Task: estimate the DFT (r2SCAN) result for SrCu(CO$_{3}$)$_{2}$ [P$\bar{1}$].
Answer: modulus of rigidity (G) 26.2 GPa, elastic modulus (E) 68.8 GPa, Poisson's coefficient ν 0.31, volumetric mass density 3.80 g cm⁻³, incompressibility K 43.8 GPa and A^U 4.4

Q: What does r²SCAN with spin–orbit coupling give for LaTeF [P$\bar{6}$m2]?
A: The energy separation of the spin-split valence bands is 0.00 meV and the conduction-electron spin splitting is 0.00 meV.

Q: What does r²SCAN+rVV10 give for barium actinium sulfide (Ba$_{5}$AcS$_{6}$) [C2/m]?
A: The heat of formation is -2.44 eV/atom.

Task: estimate the DFT (r2SCAN) result for MgAu$_{4}$Zn$_{2}$Sn intermetallic [R$\bar{3}$m].
Answer: interband part of Im ε(ω) at a photon energy of 3 eV 5.4 and interband part of Im ε(ω) at a photon energy of 5 eV 4.0

Task: estimate the DFT (r2SCAN) result for AgRh(SO$_{4}$)$_{2}$ [C2/m].
Answer: bulk-to-shear modulus ratio 2.09, longitudinal sound velocity 4.59 km/s, sound velocity v$_{T}$ (shear mode) 2.48 km/s, Debye-averaged speed of sound 2.77 km/s, T$_{Debye}$ 356 K and minimum lattice thermal conductivity κ$_{min}$ 0.99 W m-1 K-1

Task: estimate the r²SCAN+U result for copper zinc palladium oxide (CuZnPdO$_{4}$) [Imma].
Answer: size of the Zn NMR quadrupolar coupling C$_{Q}$ 3.42 MHz and highest nuclear quadrupole resonance frequency of zinc 1.03 MHz

Q: What does r²SCAN+U+rVV10 shifted to the HSE06 gap give for cadmium cobalt bromide (CdCoBr$_{4}$) [C222$_{1}$]?
A: The lowest photon energy with direct absorption coefficient α$_{dir}$ ≥ 1 μm⁻¹ is 3.95 eV, the calculated E$_{onset}$ − E$_{g}$ is 0.02 eV, the lowest photon energy with direct absorption coefficient α$_{dir}$ ≥ 10 μm⁻¹ is 4.05 eV, the α$_{direct}$ at λ = 589 nm is 0.00 per μm and the maximum theoretical PV efficiency for a 0.5-micrometer-thick absorber (direct absorption only) is 0.0 %.

Q: What does DFT (r2SCAN) give for Pd4Au5Ga [C2/m]?
A: The second-order elastic constant C$_{11}$ is 244 GPa, the second-order elastic constant C$_{12}$ is 132 GPa, the second-order elastic constant C$_{13}$ is 114 GPa, the second-order elastic constant C$_{22}$ is 205 GPa, the second-order elastic constant C$_{23}$ is 145 GPa and the second-order elastic constant C$_{33}$ is 212 GPa.